Simulation summary

| Compound | System | Method | Remark | X-ray absorption cross-section σ at O K-edge peak 1 of 4 [Mb] | σ_peak (O K-edge, 2nd of 4 peaks) [Mb] | Absolute height of the 3rd of 4 oxygen K-edge absorption peaks [Mb] | Oxygen K-edge X-ray absorption cross section at peak 4 of 4 [Mb] |
|---|---|---|---|---|---|---|---|
| am-InGaZnO4 | O atom (neighbours Ga at 1.90 Å (which has 4 O), Ga at 1.90 Å (4 O), Zn at 2.09 Å (4 O), Zn at 2.20 Å (5 O); 2.72 Å from the defect) at an O vacancy (charge +2; the missing O was bonded to 1 Ga and 3 Zn; nearest metals Zn at 2.1 Å, Zn at 2.6 Å, Zn at 2.7 Å, Ga at 2.9 Å and In at 3.5 Å), 1 eV broadening, energies calibrated against the measured ZnO peak | LAK with a full core hole on r2SCAN geometries | not checked against measurements; a learned potential made the glass | 0.92 | 0.86 | 0.55 | 0.56 |